Task: estimate the r2SCAN result for Nb3Ru4Al [Cmmm].
Answer: density 9.746 g/cm³, mean distance to the nearest neighbour 2.668 Å, lattice constant a 6.131 Å, lattice constant b 12.62 Å, lattice constant c 3.127 Å and mean distance from the Nb site to its first shell of neighbours 2.849 Å